{"formula": "adsorbate-free Pd(111)", "case": "surface Pd atom (bonded to H and 9 Pd; 0.1 Å above the adsorbate-free surface's top heavy atom; one of 2 alike) beside reacted SiH2I2 (split into SiH (on Pd), H (on Pd) and 2 × I (on Pd)), coverage 0.95 × 10¹⁴ cm⁻²", "xc": "PBEsol ΔSCF on r2SCAN+rVV10 geometries", "remark": "its lab check passed, but had no case like this; other products may be lower", "core-level Pd 3d5/2 binding energy (from the Fermi level, calibrated to one measured line) [eV]": 335.00, "core-level Pd 3d5/2 binding-energy shift (relative to the substrate's own line) [eV]": -0.09}